Computed values

Compound & Space group & Case & Method & Nearest-neighbour Ir–Si distance, charge state +1 [Å] & Δr(Ir) from the lattice site, q = +1 [Å] & Nearest-neighbour Ir–Si distance, charge state 0 [Å] & Δr(Ir) from the lattice site, q = 0 [Å] & Nearest-neighbour Ir–Si distance, charge state -1 [Å] & Δr(Ir) from the lattice site, q = -1 [Å] \\
\hline
GeSi3 & P-4m2 & Ir on Si's site, an ordered alloy, on the 1c site with 4 Si neighbours at a mean 2.36 Å & DD-RSH-CAM & 2.30 & 0.06 & 2.30 & 0.09 & 2.27 & 0.25 \\